Computed values

1. cubic Ta2NbPt in Fm-3m: rev-vdW-DF2 enthalpy of formation -0.3 eV per atom
2. Sn3C3Pb2 in R3m: r²SCAN enthalpy of formation 0.8 eV per atom
3. hexagonal CsZnAs in P63/mmc: PBEsol enthalpy of formation -0.4 eV per atom
4. tetragonal Fe6AlGaSi4 in I4/mmm: PBEsol enthalpy of formation -0.5 eV per atom
5. hexagonal Sc2S in P63/mmc: r²SCAN enthalpy of formation -1.3 eV per atom
6. CaPt3B in P4mm: r²SCAN enthalpy of formation -0.8 eV per atom
7. NbTi2C2N in P3m1: PBEsol enthalpy of formation -1.1 eV per atom
8. In4Ga2As3PSb2 in P1: PET-OMAD-S (machine-learned potential) enthalpy of formation -0.2 eV per atom